DFT results

At the r2SCAN level, Sc4AuGa12 (space group Im-3m) shows a total DOS at the Fermi energy calculated with SOC of 0.37 per eV per atom.

At the r2SCAN level, La6Ir3As (space group No. 11) shows a total DOS at the Fermi energy calculated with SOC of 0.56 per eV per atom.

At the r²SCAN+rVV10 level, Y6VBi2 (space group No. 189) shows a total DOS at the Fermi energy calculated with SOC of 0.54 per eV per atom.

According to r2SCAN, Sc4BiAsTe2 (space group No. 10) has a total DOS at the Fermi energy calculated with SOC of 0.54 per eV per atom.

At the r2SCAN level, YScIrAg (space group F-43m) shows a total DOS at the Fermi energy calculated with SOC of 0.53 per eV per atom.

At the r2SCAN level, Hf3Mn4P4 (space group No. 71) shows a total DOS at the Fermi energy calculated with SOC of 0.55 per eV per atom and a cohesion energy calculated with SO coupling of 4.96 eV per atom.

According to r2SCAN, Sc6PtGa5 (space group No. 65) has a total DOS at the Fermi energy calculated with SOC of 0.48 per eV per atom.

At the r²SCAN+rVV10 level, Ta5S8 (space group No. 12) shows a total DOS at the Fermi energy calculated with SOC of 0.21 per eV per atom and a cohesion energy calculated with SO coupling of 6.13 eV per atom.

According to r2SCAN, ZrTiSnC (space group No. 164) has a total DOS at the Fermi energy calculated with SOC of 0.41 per eV per atom.

According to r2SCAN, Ti6Pd5Sn (space group No. 65) has a total DOS at the Fermi energy calculated with SOC of 0.86 per eV per atom.

According to r2SCAN, Np3Rh4P4 (space group No. 71) has a total DOS at the Fermi energy calculated with SOC of 0.64 per eV per atom.

According to r2SCAN, NbIr3 (space group No. 194) has a total DOS at the Fermi energy calculated with SOC of 0.36 per eV per atom and a cohesion energy calculated with SO coupling of 7.05 eV per atom.

At the r²SCAN+rVV10 level, PtTeS (space group No. 12) shows a total DOS at the Fermi energy calculated with SOC of 0.18 per eV per atom.

According to r2SCAN, AgPtCl2F4 (space group No. 12) has a total DOS at the Fermi energy calculated with SOC of 0.39 per eV per atom.

According to r2SCAN, Pt3Sb2 (space group No. 72) has a total DOS at the Fermi energy calculated with SOC of 0.27 per eV per atom.

According to r2SCAN, Mg8Pd2Au (space group Immm) has a total DOS at the Fermi energy calculated with SOC of 0.33 per eV per atom.

According to r2SCAN, W3Mn3B4 (space group No. 38) has a total DOS at the Fermi energy calculated with SOC of 0.30 per eV per atom and a cohesion energy calculated with SO coupling of 6.12 eV per atom.

At the r2SCAN level, Cu5AgAu2 (space group No. 55) shows a total DOS at the Fermi energy calculated with SOC of 0.28 per eV per atom.

According to r2SCAN, Sc8IrGa2 (space group C2/m) has a total DOS at the Fermi energy calculated with SOC of 0.45 per eV per atom.

At the r2SCAN level, Ta5Nb4Rh (space group No. 123) shows a total DOS at the Fermi energy calculated with SOC of 1.12 per eV per atom and a cohesion energy calculated with SO coupling of 6.94 eV per atom.

At the r2SCAN level, HfZr2NiAg2Al3 (space group Amm2) shows a total DOS at the Fermi energy calculated with SOC of 0.43 per eV per atom.

According to r2SCAN, TiNb5Pt2 (space group No. 115) has a total DOS at the Fermi energy calculated with SOC of 0.80 per eV per atom and a cohesion energy calculated with SO coupling of 6.37 eV per atom.

According to r2SCAN, HfNiPtIn (space group No. 216) has a total DOS at the Fermi energy calculated with SOC of 0.58 per eV per atom.

At the r2SCAN level, Ca2RhIr4B4 (space group No. 69) shows a total DOS at the Fermi energy calculated with SOC of 0.39 per eV per atom and a cohesion energy calculated with SO coupling of 6.12 eV per atom.